Computed values

r²SCAN+rVV10 gives Cs<sub>2</sub>Ag<sub>2</sub>HfS<sub>4</sub> (space group No. 132) a magnetic moment of 0.00 μB/atom. r2SCAN gives Ta<sub>2</sub>NiRh<sub>5</sub> (space group No. 55) (remark: the magnetic order is undecided) a magnetic moment of 0.04 μB/atom. r²SCAN+rVV10 gives Rb<sub>2</sub>HgSnS<sub>4</sub> (space group No. 5) a magnetic moment of 0.00 μB/atom. r2SCAN predicts that Zr4TiN5 (space group I4/m) has a magnetic moment of 0.00 μB/atom. r2SCAN gives VNiP (space group No. 62) a magnetic moment of 0.00 μB/atom. r²SCAN+U gives MnBO<sub>3</sub> (space group No. 15) a magnetic moment of 0.80 μB/atom. r2SCAN gives NiCuAl (space group No. 63) a magnetic moment of 0.00 μB/atom. r²SCAN+rVV10 predicts that Zr<sub>4</sub>TaC<sub>4</sub> (space group No. 87) (remark: the magnetic order is undecided) has a magnetic moment of 0.04 μB/atom. r2SCAN gives Cu2GeTe3 (space group Imm2) a magnetic moment of 0.00 μB/atom. r2SCAN predicts that NaErP2S6 (space group P-1) (remark: 4f moments left out) has a magnetic moment of 0.00 μB/atom. HSE06 predicts that SrGa<sub>12</sub>O<sub>19</sub> (space group No. 186) has a magnetic moment of 0.00 μB/atom. r2SCAN gives ZnGa<sub>3</sub>ON<sub>3</sub> (space group No. 1) a magnetic moment of 0.00 μB/atom. r2SCAN gives RaAl(BO<sub>3</sub>)F<sub>2</sub> (space group No. 190) a magnetic moment of 0.00 μB/atom. r2SCAN gives K2NiP2 (space group Cmcm) a magnetic moment of 0.00 μB/atom. r²SCAN+rVV10 predicts that rock salt SnSe (space group No. 225) has a magnetic moment of 0.00 μB/atom. r2SCAN predicts that Cd2SbBr (space group I-42d) has a magnetic moment of 0.00 μB/atom. r2SCAN gives CaPt<sub>2</sub>Ge<sub>2</sub> (space group No. 129) a magnetic moment of 0.00 μB/atom. r²SCAN+rVV10 gives ScAsS (space group No. 129) a magnetic moment of 0.00 μB/atom. r²SCAN+rVV10 gives Bi<sub>4</sub>CdSe<sub>7</sub> (space group No. 12) a magnetic moment of 0.00 μB/atom. PBE0 gives Ba<sub>3</sub>Ga<sub>3</sub>N<sub>5</sub> (space group No. 15) a magnetic moment of 0.00 μB/atom. r2SCAN gives La<sub>2</sub>Cu<sub>2</sub>Sn (space group No. 127) a magnetic moment of 0.00 μB/atom. r²SCANh gives Ca2HoTaO6 (space group P21/c) (remark: 4f moments left out) a magnetic moment of 0.00 μB/atom. HSE06 gives Lu<sub>3</sub>AlO<sub>6</sub> (space group No. 148) a magnetic moment of 0.00 μB/atom. r2SCAN predicts that Rb<sub>2</sub>CdO<sub>2</sub> (space group No. 60) has a magnetic moment of 0.00 μB/atom.